Simulation summary

trigonal MgGeSb2 (space group #156), (11-20) slab, 6.6 Å film
functional: WC
electronic DOS in a window of about ±0.2 eV centered on the Fermi energy: 0.790 states/eV per atom

tetragonal ruthenium monoboride (RuB) (space group #109)
functional: rMS-RPBEl
electronic DOS in a window of about ±0.2 eV centered on the Fermi energy: 0.619 states/eV per atom
average Fermi velocity: 3.185 10⁵ m/s

hexagonal CrRu3 (space group #187), (11-20) slab, 8.0 Å film
functional: GGA-PBEsol
electronic DOS in a window of about ±0.2 eV centered on the Fermi energy: 1.155 states/eV per atom

hexagonal Y3Rh2Au3 (space group #189), (10-10) slab, 12.3 Å film
functional: r²SCAN
electronic DOS in a window of about ±0.2 eV centered on the Fermi energy: 0.439 states/eV per atom

tetragonal V2MoAu (space group #129), (100) slab, 9.2 Å film
functional: BEEF-vdW
electronic DOS in a window of about ±0.2 eV centered on the Fermi energy: 1.015 states/eV per atom

monoclinic Pd2AsTe (space group #14), (010) slab, 9.7 Å film
functional: AM05
electronic DOS in a window of about ±0.2 eV centered on the Fermi energy: 0.577 states/eV per atom

monoclinic Mg3Hf2TaN6 (space group #12), (100) slab, 19.9 Å film
functional: GGA-PBEsol
electronic DOS in a window of about ±0.2 eV centered on the Fermi energy: 0.165 states/eV per atom

ZrTiTe3 (space group P21/m), (010) surface, 3.8 Å film
functional: GGA-PBEsol
electronic DOS in a window of about ±0.2 eV centered on the Fermi energy: 1.002 states/eV per atom

tetragonal MnAgAl2 (space group #123), (110) slab, 3.9 Å film
functional: MS-B86bl
remark: doubtful
electronic DOS in a window of about ±0.2 eV centered on the Fermi energy: 0.520 states/eV per atom

monoclinic FeCo2 (space group #12), (001) slab, 4.0 Å film
functional: WC
electronic DOS in a window of about ±0.2 eV centered on the Fermi energy: 1.126 states/eV per atom
spin polarization around the Fermi energy: -68.59 %
largest single-site spin moment (m_max): 2.731 μB

iron monosilicide (FeSi), slab cut parallel to the (110) plane, about 14 Å thick, with Ru for the outermost Fe
functional: TASK
electronic DOS in a window of about ±0.2 eV centered on the Fermi energy: 0.197 states/eV per atom

MgPd3P, slab cut parallel to the (010) plane, about 8 Å thick (on the ordered crystal's own axes), with Zn for the outermost Mg
functional: HISS+SOC
electronic DOS in a window of about ±0.2 eV centered on the Fermi energy: 0.333 states/eV per atom